Simulation summary

diamond cubic Si [Fd-3m], interstitial Mg, charge +1, Td symmetry by r2SCAN meta-GGA (remark: may depend on the cell's size and k-points) => mean separation of the defect's magnesium atom from 4 neighbouring silicon atoms 2.501 angstrom, total spin magnetic moment 1 μB